Computed values

Pca2_1 ZrO2 (111) slab in vacuum (3 cation layers), polar axis c, bare / HSE06 on r2SCAN+rVV10 geometries (remark: not checked against measurements; includes the effect of the field from its faces' net charge) / surface excess energy per unit area relative to the parent crystal, averaged over both sides 1.191 J/m^2 / relative energy with the bulk monoclinic (P21/c) phase set to zero 629.7 meV per cation
clean (0001) surface of ruthenium, C atom (in C8H20N2Si; bonded to 3 H and C; C-C 1.53 Å; one of 3 alike) of reacted SiH2(NHtBu)2 (split into C8H21N2Si (on Ru) and H (on Ru)), coverage 0.63 per nm² / r2SCAN on r2SCAN+rVV10 geometries (remark: other products may be lower) / ground-state Bader charge of C 0.06 e / full span of initial-state C 1s XPS shifts within the set of like atoms (highest − lowest) 0.18 eV
one Rh atom on free-standing monolayer 1T-HfS2 with two S vacancies, one in each face and as close as they can be, where it lands / r2SCAN+rVV10 (remark: this method missed its lab check) / atom-to-midplane distance of the sheet 1.52 angstrom
dissociation of adsorbed CH2NH into adsorbed CHNH and H on the N/Ti-terminated TiN(100) surface / harmonic transition-state theory on RPBE//rev-vdW-DF2 / decadic logarithm of the forward rate coefficient in s⁻¹ at 200 °C -2.4 / decadic logarithm of the forward rate coefficient in s⁻¹ at 300 °C 0.0 / decadic logarithm of the forward rate coefficient in s⁻¹ at 400 °C 1.7 / log10(k_rev/s⁻¹) at 300 °C, per site at unit coverages 6.5 / log10 of the fraction of gas-phase collisions with the surface that lead to reaction at 300 °C -12.7
H-terminated Co(0001) with one H atom in every fcc hollow, reaction BuSH → SBu* + H* (by S-H scission; BuSH = butanethiol), 0.84 nm² cell, gas at 10 Pa / transition-state theory on rev-vdW-DF2//r2SCAN+rVV10 (remark: this method missed its lab check on sticking probabilities) / Arrhenius E_a of the reaction from the adsorbed state at 250 °C 0.81 eV / log10 of the surface reaction rate constant relative to the adsorbed state, k in s⁻¹, T = 250 °C 3.8 / base-10 logarithm of the reverse rate coefficient in s⁻¹ at 250 °C 12.5 / decadic logarithm of the reaction probability per incident molecule at 250 °C -8.8
lone niobium atom on a free-standing one-layer h-BN membrane with a 21.8° pentagon/heptagon tilt grain boundary of the B-B bonded type / rev-vdW-DF2 on r2SCAN+rVV10 geometries (remark: not checked against measurements; assumes that the spin changes freely) / energy barrier for penetration through the sheet from above, measured from the landing site 2.20 eV / through-layer migration barrier for an atom landing on the lower face, relative to its landing site 2.37 eV
amorphous GaZnO_x (Ga/Zn = 1/5), O atom (bonded to 4 Zn; 3.38 Å from the defect) at interstitial H (charge +1; as a hydroxyl; nearest metals Ga at 2.3 Å, Zn at 2.6 Å, Ga at 2.7 Å, Zn at 2.9 Å and Zn at 3.1 Å) / r2SCAN (remark: not checked against measurements; a learned potential made the glass; without the cell's charged background, about 0.2 eV higher per unit of positive charge; with the core hole its sign may differ) / O 1s BE shift (initial state only) vs. mean O BE of the defect-free film 0.09 eV / initial-state oxygen 1s core-electron binding energy minus that of the same atom without the defect 0.08 eV
gas-phase reaction InMe2(NCO) → InMe2 + NCO / a collision-limit estimate on ωB97M-V//PBE0-D3(BJ) (remark: not checked against measurements) / common logarithm of an upper bound on the high-pressure-limit rate constant in s⁻¹ at 200 °C -26.4 / common logarithm of an upper bound on the high-pressure-limit rate constant in s⁻¹ at 300 °C -18.6 / common logarithm of an upper bound on the high-pressure-limit rate constant in s⁻¹ at 400 °C -13.0
one extra H2O molecule (intact or dissociated into two OH groups) in amorphous In-Ga-Zn-O (In:Ga:Zn = 1:3:6), charge 0, as two hydroxyls, with O bonded to Ga at 1.94 Å, Zn at 1.97 Å, Zn at 2.25 Å, and O bonded to Zn at 1.95 Å, Zn at 1.97 Å / r2SCAN (remark: a learned potential made the glass) / highest harmonic vibrational frequency of the defect atoms (host fixed) 3721 1/cm / mean Bader charge on those oxygen atoms -1.29 e
alpha-titanium, substitutional Co / PBEsol / local magnetic moment on the solute atom 0.0 Bohr magnetons / total magnetization change on defect formation 0.0 Bohr magnetons
gas-phase reaction Al(CH3)3 + HOSiH2OSiH2OH → Al(OSiH2OSiH2OH)(CH3)2 + CH4, path: proton relay through the neighboring OH; second reactant: a molecular model of a pair of neighbouring silanols; surface modeled: silica / transition-state theory with Eckart tunneling on PBE0-D3(BJ)//ωB97X-D3(BJ) (remark: not checked against measurements; the direct proton transfer may be lower; overstated, as the saddle lies below the reactants) / decadic logarithm of the reaction rate constant in cm³ per molecule per second at 100 °C in the high-pressure limit -10.7 / decadic logarithm of the reaction rate constant in cm³ per molecule per second at 200 °C in the high-pressure limit -11.7 / decadic logarithm of the reaction rate constant in cm³ per molecule per second at 300 °C in the high-pressure limit -12.3 / decadic logarithm of the reaction rate constant in cm³ per molecule per second at 400 °C in the high-pressure limit -12.8
bare Mo(110), inhibitor layer of butylamine (bound by BuNH2 → C4H10N* + ½ H2), 1.54 nm² cell, 0.7 molecules per nm² / r2SCAN+rVV10 / fractional surface coverage by the molecules' van der Waals spheres 0.20 / maximum opening diameter 9.0 angstrom / mean height of the topmost atoms of the molecules above the surface 5.0 angstrom
gaseous NC4H8, name: the neutral radical of the pyrrolidino ligand / binary-encounter-Bethe (BEB) theory on Hartree-Fock orbitals with an ωB97M-V threshold (remark: not checked against measurements) / total electron-impact ionization cross section Q_ion(70 eV) 11.6 Å² / total electron-impact ionization cross section Q_ion(100 eV) 11.4 Å² / total electron-impact ionization cross section Q_ion(200 eV) 9.16 Å² / total electron-impact ionization cross section Q_ion(500 eV) 5.41 Å² / total electron-impact ionization cross section Q_ion(1000 eV) 3.29 Å²
the gas-phase dissociative ionization e⁻ + PdOCl → PdCl + O⁺ + 2 e⁻ / PBE0-D3(BJ)//ωB97X-D3(BJ) (remark: not checked against measurements) / 0 K thermochemical threshold energy 16.37 eV
β-silicon nitride, Ta substitutional on Si, charge 0, spin 1/2, about Cs symmetry, nucleus: N with 2 Si at 1.72 Å and 1 Ta at 2.01 Å, 2.01 Å from the atom with the most spin / r2SCAN on HSE06 geometries (remark: in a test radical the isotropic part was over 25% off the all-electron value) / isotropic ¹⁴N hfcc 0.99 MHz / ¹⁴N anisotropic hyperfine constant b (A∥ = a + 2b) 2.15 MHz
α-quartz SiO2 (P3221), F on O's site next to P on Si's site, charge 0, C1 symmetry, local vibrational mode: the highest of 3, mostly of atoms other than the defect's P and F, in a phonon gap / r2SCAN / mode kinetic energy fraction on O at 1.63 Å from the defect's P 0.28 / mode kinetic energy fraction on O at 1.60 Å from the defect's P 0.15 / mode kinetic energy fraction on O at 1.64 Å from the defect's P 0.15 / fractional contribution of a nearby silicon atom to the kinetic energy of the mode (greater of 2 such contributions) 0.10 / fractional contribution of a nearby silicon atom to the kinetic energy of the mode (lesser of 2 such contributions) 0.06 / fraction of the mode's kinetic energy localized on the defect's F atom 0.05
tungsten disilicide (WSi2) (#139), free-standing [110] nanowire (d = 1.26 nm), 42 atoms per repeat, as W14Si28 / RPBE on rescaled r2SCAN geometries (remark: not checked against measurements) / formation energy per atom relative to the parent bulk crystal at 0 K 0.604 eV atom⁻¹ / excess energy normalized by the nominal surface area at 0 K 2.22 J/m^2
gas-phase reaction SrCl2 → SrCl + Cl / a collision-limit estimate on ωB97M-V//PBE0-D3(BJ) (remark: not checked against measurements) / common logarithm of an upper bound on the high-pressure-limit rate constant in s⁻¹ at 200 °C -37.6 / common logarithm of an upper bound on the high-pressure-limit rate constant in s⁻¹ at 300 °C -28.3 / common logarithm of an upper bound on the high-pressure-limit rate constant in s⁻¹ at 400 °C -21.7
diamond cubic silicon, Au–N defect pair (Au_Si–N_Si), charge -1, spin 1/2, about Cs symmetry, nucleus: Si with 4 Si at 2.36 to 2.37 Å, 5.9 Å from the atom with the most spin, mean of 2 alike / HSE06 / N↑ − N↓ in the atom's Voronoi cell 0.034 electrons / integrated s spin density inside the atomic PAW sphere 0.004 electrons / spin-up minus spin-down p occupation in the atom's PAW sphere 0.012 electrons / d-projected spin magnetization within the atom's PAW sphere 0.001 electrons
H-terminated Ge(100)-(2×1) (one H per dimer atom), etch step (*Ge)2(*GeH)GeH + HCl(g) → (*Ge)2GeHCl + *GeH2 (HCl breaking the Ge-Ge dimer bond), 1.28 nm² cell / transition-state theory on rev-vdW-DF2//r2SCAN+rVV10 (remark: r2SCAN+rVV10 missed its lab check on barriers; a lower path may exist) / log10 of the forward rate per vacant site (s⁻¹) from the gas at a reactant partial pressure of 1 Torr and 25 °C -14.5 / log10 of the forward rate per vacant site (s⁻¹) from the gas at a reactant partial pressure of 1 Torr and 250 °C -6.9 / log10 of the forward rate per vacant site (s⁻¹) from the gas at a reactant partial pressure of 1 Torr and 600 °C -2.7 / log10 of the rate constant in s⁻¹ for reaction from the adsorbed state at 25 °C -8.0
intermetallic NbBe12 (#139), r2SCAN structure / HSE06 / ballistic conductance per unit area across the (001) plane 0.583 ×10¹⁵ S/m² / ballistic conductance per unit area across the (100) plane 0.380 ×10¹⁵ S/m² / ballistic conductance per unit area across the (110) plane 0.400 ×10¹⁵ S/m² / ballistic conductance per unit area across the (101) plane 0.540 ×10¹⁵ S/m² / ballistic conductance per unit area across the (111) plane 0.512 ×10¹⁵ S/m²
a-InGaZnO (In:Ga:Zn = 2:1:1), O atom (bonded to 1 In, 2 Ga and 1 Zn; to 1 In and 2 Ga without the defect; 3.40 Å from the defect) at an O vacancy (charge +2; the missing O was bonded to 2 Ga and 1 Zn; nearest metals Zn at 2.0 Å, Ga at 2.2 Å, Ga at 2.3 Å, Ga at 2.5 Å and Ga at 3.3 Å) / r2SCAN (remark: such values missed their lab check; a learned potential made the glass) / ¹⁷O quadrupole coupling constant (C_Q) 3.44 MHz / asymmetry parameter of the nuclear quadrupole interaction 0.84
isolated neutral K–Lu atom pair, lowest electronic state found, classical scattering by the repulsive part of the potential, by centre-of-mass energy / scalar-relativistic LDA (remark: not checked against measurements) / momentum-transfer cross section at 100 eV 4.25 Å² / momentum-transfer cross section at 300 eV 2.57 Å² / momentum-transfer cross section at 1000 eV 1.38 Å² / momentum-transfer cross section at 3000 eV 0.721 Å²
gas-phase dissociation HfCl2(NMe2)2 → HfCl2(NMe2) + NMe2 / B2GP-PLYP-D3(BJ)//ωB97X-D3(BJ) (remark: not checked against measurements) / BDE(0 K) 4.25 eV
dissociative ionization of gas-phase IrOI by electron impact to give IrO⁺ + I + 2e⁻ / CCSD(T)//ωB97X-D3(BJ) (remark: not checked against measurements; some of this molecule's thresholds have a large triples correction; a ground state's spin is unsure) / 0 K thermochemical threshold energy 12.25 eV
oxygen vacancy near the a-Al2O3/a-In3GaZn2O8 interface, 2.2 Å into the amorphous Al2O3 from interface 1, total charge +1, reaction: H in the O vacancy → the vacancy + H on a nearby anion / r2SCAN (remark: one path at one site in one model; an end point may not be fully relaxed; more than one step, with one saddle converged; the path dips below its start; the reactants have a lower arrangement; not checked against measurements) / forward reaction barrier 2.49 eV
gas-phase reaction TaBr2 → TaBr + Br / CCSD(T)//PBE0-D3(BJ) (remark: a ground state's spin is unsure; spin-orbit coupling is treated only roughly) / bond dissociation enthalpy, ΔH_298 453.3 kJ mol⁻¹
IGZO (InGaZnO4) (#10), Se substitutional on O, Ga and Zn ordered in rows, charge +3, spin 1/2, on the O site with 1 Ga and 3 In at a mean 2.15 Å, about C1 symmetry, nucleus: Zn with 4 O at 1.94 to 2.15 Å, 2.92 Å from the atom with the most spin / HSE06 (remark: this charge is never the stable one) / ⁶⁷Zn quadrupolar coupling constant C_Q 33.5 MHz / nuclear quadrupole coupling asymmetry η 0.34 / N↑ − N↓ in the atom's Voronoi cell 0.000 electrons / integrated s spin density inside the atomic PAW sphere -0.001 electrons / spin-up minus spin-down p occupation in the atom's PAW sphere -0.001 electrons / d-projected spin magnetization within the atom's PAW sphere 0.001 electrons
α-gallium(III) oxide, Mo substitutional on Ga, charge +3, no free-carrier scattering, 1e20 defects/cm³ / r2SCAN + T-matrix and Boltzmann transport (remark: this method missed its lab check on dopants that give free carriers; the defect's scattering is probably a little low; the change in the bonds probably reaches beyond the atoms calculated) / avg. phonon-defect relaxation rate 1/τ_def (f = 1.5 THz) 4.3 ns⁻¹ / avg. phonon-defect relaxation rate 1/τ_def (f = 2 THz) 19 ns⁻¹ / avg. phonon-defect relaxation rate 1/τ_def (f = 3 THz) 160 ns⁻¹ / avg. phonon-defect relaxation rate 1/τ_def (f = 4 THz) 130 ns⁻¹ / avg. phonon-defect relaxation rate 1/τ_def (f = 6 THz) 130 ns⁻¹ / avg. phonon-defect relaxation rate 1/τ_def (f = 8 THz) 140 ns⁻¹
intermetallic ZrGa2 (#65), r2SCAN structure, axes a < c < b / r2SCAN + spin-orbit coupling + Boltzmann transport with a constant mean free path (remark: the same calculation in r2SCAN missed its lab check; a component's sign depends on the scattering that is assumed) / ordinary Hall coefficient R_0 at 295 K in a weak field parallel to a (negative for electron-like carriers) 1.71 ×10⁻¹⁰ m³/C / ordinary Hall effect (OHE) coefficient in a weak b-axis magnetic field at 295 K (negative for electrons) 6.69 ×10⁻¹⁰ m³/C / ordinary part of the weak-field Hall coefficient at 295 K for H//c (R_H < 0 if electron-like) 3.74 ×10⁻¹⁰ m³/C / directional mean of the ordinary Hall coefficient for ω_cτ ≪ 1 at 295 K (R_H < 0 for electrons) 4.05 ×10⁻¹⁰ m³/C
a-InGaZnO (In:Ga:Zn = 4:2:3), O atom (bonded to 2 In and 1 Ga at 1.82 to 2.15 Å), defect-free, quenched sample 4 / r2SCAN with semicore states (remark: such values missed their lab check; a learned potential made the glass) / ¹⁷O quadrupole coupling constant (C_Q) 4.47 MHz
aqueous reaction HF + H12N4O2Si4 (SMILES O[Si]1(O)N[SiH2]N[SiH2]N[SiH2]N1) → SiF(OH)2(NHSiH2NHSiH2NHSiH2NH2), undissociated molecules at 1 mol/L in pure water, no explicit solvent / PBE0-D3(BJ)/SMD//B3LYP-D4 (remark: checked against only a few measurements; the continuum hydrates HF too weakly) / reaction free energy at 25 °C -58.2 kJ mol⁻¹